Computed values

crystal & space group & theory & result \\
\hline
SrCaInN & Cmcm, orthorhombic & r2SCAN & elastic constant (C11) 89.6 GPa; elastic constant (C12) 20.5 GPa; elastic constant (C13) 23.8 GPa; elastic constant (C22) 54.2 GPa; elastic constant (C23) 33.4 GPa; elastic constant (C33) 100 GPa \\
LiSmW2O8 & P-1 & r2SCAN & distance to the next valence band 0.03 eV \\
BaLa$_{2}$MnS$_{5}$ & I4/mcm, tetragonal & r2SCAN & electron density of states mass 0.62 m_e; effective density of conduction states at 300 K 1.2e+19 per cm³; distance to the next conduction band of its spin 0.33 eV; hole mass 2.6 m_e; hole density of states mass 6.6 m_e; effective density of valence states at 300 K 4.3e+20 per cm³ \\
SrZr(PO$_{4}$)$_{2}$ & P$\bar{1}$, triclinic & GW (G₀W₀@r2SCAN) & theoretical band gap 7.5 eV \\